Crystal & Space group & System & Method & Remark & Result \\
\hline
fluorinated β-Ga2O3(010), with 11.6 F per nm² & - & reaction GaH2* + F* → Ga vacancy + GaH2F(g) at a top Ga atom (originally bonded to 3 F and 2 O), 1.37 nm² cell & ωB97M-V//r2SCAN+rVV10 & not checked against measurements; a state may be metastable; the surface is metastable, as it has a lower form & ΔE$_{des}$ of the etch product 3.38 eV \\
gaseous GaCl2I & - & name: dichloroiodogallium & ωB97M-V without VV10//ωB97X-D3(BJ) & not checked against measurements & static electronic polarizability (α$_{xx}$ + α$_{yy}$ + α$_{zz}$)/3 13.4 Å3 \\
Al(acac)(CH3)2 adsorbed on Al/Co-terminated CoAl(110) & - & acac: acetylacetonate & r2SCAN+rVV10//rev-vdW-DF2 & the same calculation in rev-vdW-DF2 missed its lab check; the slab's lower magnetic state isn't used & adsorption energy E$_{ads}$ (negative = bound) -2.42 eV; formation energy w.r.t. Al(s) + CH$_{4}$(g) + H$_{2}$O(g) + H$_{2}$(g) 2.95 eV \\
the gas-phase dissociation Si(OMe)3(OtBu) → Si(OMe)3 + OtBu & - & - & ωB97M-V//ωB97X-D3(BJ) & not checked against measurements & 0 K bond dissociation energy 5.49 eV \\
otherwise H-covered Si(001)-2×1 with unrebonded SB steps & - & reaction CH3* + H* → CH4(g) (recombinative desorption) at two neighbouring atoms of a step's edge (Si-CH3 and Ge-H), 4.73 nm² cell & transition-state theory on rev-vdW-DF2//r2SCAN+rVV10 & r2SCAN+rVV10 missed its lab check on barriers; a spin crossing wasn't calculated; a state with two lone dangling bonds may have a lower, spin-polarized form & log10 of k in 1/s for the activated step at a temperature of 400 °C -5.1; log10 of k in 1/s for the activated step at a temperature of 600 °C -0.9; log10 of k in 1/s for the activated step at a temperature of 800 °C 1.7; log10 of k in 1/s for the activated step at a temperature of 1000 °C 3.5 \\
SiO$_{2}$ (amorphous) with 2.1 × 10¹⁴ OSiMe3/cm² and 2.1 × 10¹⁴ OH/cm² & - & etch step (*O)3Si(OH) + HF(g) → (*O)3SiF + H2O(g) (HF replacing OH), Si center with Si-O distances of 1.60, 1.61, 1.62 and 1.65 Å before reaction, 1.62 Å bond cleaved, 1.45 nm² simulation cell & r2SCAN+rVV10 & one patch of a glass that a learned potential made; one site of one small amorphous model & outward surface dipole change per cell from before to after the step, with any gas-phase product removed 0.14 e Å \\
amorphous In-Ga-Zn oxide (In:Ga:Zn = 4:2:3) & - & O atom (bonded to 3 In and 1 Ga; 2.38 Å from the defect) at interstitial H (charge -1; as H on metal; nearest metals In at 1.7 Å, In at 2.4 Å, In at 3.1 Å, Zn at 3.3 Å and Zn at 3.6 Å) & HSE06 on r2SCAN geometries & such values missed their lab check; a learned potential made the glass; usually not the lowest form at this charge & ¹⁷O QCC (C_Q) -3.26 MHz \\
wurtzite GaN alloyed with Gd at 16.7% of the cation sites & - & zero external stress, random alloy modelled by one Ga$_{40}$Gd$_{8}$N$_{48}$ SQS & HSE06 on r2SCAN+rVV10 geometries & this method missed its lab check; 4f levels left out & theoretical band gap E$_{g}$ (counting any defect levels) 3.1 eV \\
Cu & Fm$\bar{3}$m & random distribution of interstitial hydrogen, c = 12.0/100 per lattice site & PBEsol & - & mass density 9.10 g/cc; relative volume difference from the pristine crystal with the same number of sites (uncertain by 0.5 percentage points or more) 3.2 % \\
cubic GaP & - & Fe$_{i}$, under the most favourable growth conditions for the dopant, Δμ_Fe = -0.09 eV relative to the elemental phase & r2SCAN with HSE06 band edges & a lower state may be missing; not checked against measurements & formation energy E$_{f}$ of the defect with charge +2 for a Fermi level at the top of the valence band 1.10 eV; formation energy E$_{f}$ of the defect with charge +1 for a Fermi level at the top of the valence band 1.47 eV; formation energy E$_{f}$ of the defect with charge 0 for a Fermi level at the top of the valence band 2.83 eV; formation energy E$_{f}$ of the defect with charge -1 for a Fermi level at the top of the valence band 5.18 eV; formation energy E$_{f}$ of the defect with charge -2 for a Fermi level at the top of the valence band 7.76 eV; energy of defect formation with the Fermi level at the gap centre 2.60 eV \\
a-InGaZnO$_{4}$ (low density, 4.75 g/cc) & - & Zn atom (bonded to 4 O; 3.86 Å from the defect) at an O vacancy holding one H (charge -1; as H on metal; the missing O was bonded to 2 In and 1 Zn; nearest metals Zn at 1.8 Å, In at 2.3 Å, In at 2.3 Å, Ga at 3.2 Å and Ga at 3.7 Å) & HSE06 on r2SCAN geometries & such values missed their lab check; a learned potential made the glass; metals trap two of the electrons, and in HSE06 such forms are almost never as stable as charge +1 & ⁶⁷Zn quadrupole coupling C_Q (eQV_zz/h) -19.9 MHz \\
gas-phase reaction SiH2(NEt2)2 → SiH3(NEt2) + EtN=CHMe & - & - & CCSD(T)//PBE0-D3(BJ) & not checked against measurements & reaction enthalpy at 298 K 140.9 kJ/mol \\
cyclo[CH2CH2CH2CHCH] adsorbed on Si-terminated ZrSi2(021) (axes c < a < b) & - & - & detailed balance with unit sticking on optB88-vdW//rev-vdW-DF2 & the same calculation in rev-vdW-DF2 missed its lab check on binding energies & log10(k$_{d}$/s⁻¹) for desorption at 200 °C 4.9; log10(k$_{d}$/s⁻¹) for desorption at 300 °C 7.2; log10(k$_{d}$/s⁻¹) for desorption at 400 °C 8.8 \\
the gas-phase reaction RuCp2 + C6H5OH → Ru(OC6H5)Cp + CpH & - & second reactant: a molecular model of a phenolic hydroxyl; surface modeled: an oxidised carbon mask, or a resist & ωB97M-V//ωB97X-D3(BJ) & not checked against measurements; the new group bends back onto the metal, which a surface may not allow & enthalpy of reaction at 298 K 230.8 kJ/mol; ΔG$_{r}$ at 1 bar and 100 °C 219.2 kJ/mol; ΔG$_{r}$ at 1 bar and 200 °C 216.7 kJ/mol; ΔG$_{r}$ at 1 bar and 300 °C 214.3 kJ/mol; ΔG$_{r}$ at 1 bar and 400 °C 212.0 kJ/mol \\
reaction Mo((CH3)3CN)2(N(CH3)2)2(NH)* → Mo((CH3)3CN)2(N(CH3)2)(NH)* + N(CH3)2* on Mo/N-terminated β-Mo2N(001) & - & - & harmonic transition-state theory on r2SCAN+rVV10//rev-vdW-DF2 & the same calculation in rev-vdW-DF2 missed its lab check on barriers & lg(k$_{fwd}$/s⁻¹) at 200 °C 9.0; lg(k$_{fwd}$/s⁻¹) at 300 °C 9.6; lg(k$_{fwd}$/s⁻¹) at 400 °C 10.0 \\
CH$_{2}$CCHCHCHCHCC adspecies on the Si-terminated (011) surface of PtSi (cell axes b < a < c) & - & - & optB88-vdW//rev-vdW-DF2 & the same calculation in rev-vdW-DF2 missed its lab check & formation energy (reference species: CH$_{4}$(g), H$_{2}$(g)) 9.49 eV \\
SiH$_{4}$/Si(111):Cl, with each top-layer Si bonded to a single Cl & - & adsorbed without dissociation, 0.87/nm² & r2SCAN+rVV10 & - & surface deformation energy 0.00 eV; molecular deformation energy on adsorption 0.00 eV; interaction term of the adsorption energy, with adsorbate and surface in their deformed geometries -0.14 eV; non-local van der Waals contribution to the adsorption energy -0.10 eV; ΔZPE_ads 0.02 eV; highest-frequency harmonic mode of the adsorbate 2238 cm⁻¹ \\
gas-phase reaction SiH3(NiPr2) → SiH(NiPr2) + H2 & - & - & ωB97M-V//PBE0-D3(BJ) & - & reaction enthalpy at 298 K 145.2 kJ/mol; reaction Gibbs free energy at 298 K and 1 bar 114 kJ/mol; reaction Gibbs free energy at 500 K and 1 bar 91 kJ/mol; reaction Gibbs free energy at 700 K and 1 bar 67 kJ/mol \\
gas-phase reaction HfF(NMe2)3 → HfF(NMe2)2 + NMe2 & - & - & a collision-limit estimate on ωB97M(2)//PBE0-D3(BJ) & not checked against measurements & log10 of the upper-bound first-order rate constant (s⁻¹) in the high-pressure limit at 200 °C -23.8; log10 of the upper-bound first-order rate constant (s⁻¹) in the high-pressure limit at 300 °C -16.2; log10 of the upper-bound first-order rate constant (s⁻¹) in the high-pressure limit at 400 °C -10.9 \\
WCl$_{4}$(NCO)⁻ + Cl dissociation channel of electron attachment to an isolated WCl$_{5}$(NCO) molecule & - & - & ωB97M-V//ωB97X-D3(BJ) & not checked against measurements; far from the other functionals & thermodynamic threshold energy at 0 K -1.59 eV \\
aqueous cleavage of the Si-H bond of Si(AsH2)(SiH3)(OH)-H (a cluster model of silicon with arsenic) by OH⁻ & - & microsolvated by 3 extra waters, 1 mol/L etchant, associative route & ωB97M-V/SMD//B3LYP-D4 & this method missed its lab check; the change with temperature is unreliable & largest free energy barrier at 80 °C measured from the reactants or any preceding minimum 59.1 kJ/mol; log10 of the per-bond transition state theory rate in s⁻¹ at 80 °C in 1 M etchant 4.1 \\
B1 TaC & - & Sc$_{Ta}$ & r2SCAN & not checked against measurements & relaxation volume ΔV$_{rel}$ 1.4 Å3; formation energy sensitivity to equibiaxial tensile strain in the (001) plane, ∂E$_{form}$/∂ε -47 meV/%; strain derivative of the defect formation energy under uniaxial tension along [100] -20 meV/% \\
CCCC(ads) → 2 C2(ads) on NiSi(111) with Ni/Si termination & - & - & optB88-vdW//rev-vdW-DF2 & not checked against measurements & reaction energy with each species adsorbed separately -0.18 eV \\
wurtzite AlN co-doped with Hf on 4.17% of cation sites and C on 4.17% of anion sites & - & zero external stress, single Al$_{46}$Hf$_{2}$C$_{2}$N$_{46}$ SQS cell, concerted ferroelectric switching via layered hexagonal geometry & r2SCAN+rVV10 & this method missed its lab check; real films switch at far lower fields & forward-switching intrinsic E$_{c}$, from the steepest gradient of the energy–polarization path 28.4 MV/cm; intrinsic E$_{c}$ from the steepest slope of the path (backward) 26.9 MV/cm \\